Simulation summary

Cu4SiGeTe6 (Cm)
functional: MACE-MPA-0 (machine-learned potential)
volume per atom: 27.3 Å³/atom

cubic calcium gallium oxide (Ca$_6$Ga$_2$O) (No. 225)
functional: SevenNet-l3i5 (machine-learned potential)
volume per atom: 25.5 Å³/atom

HfIrSb (P42/mmc)
functional: DFT-PBEsol
volume per atom: 21.1 Å³/atom

rhombohedral In$_5$N$_2$As$_3$ (No. 160)
functional: DFT-r2SCAN
volume per atom: 22.9 Å³/atom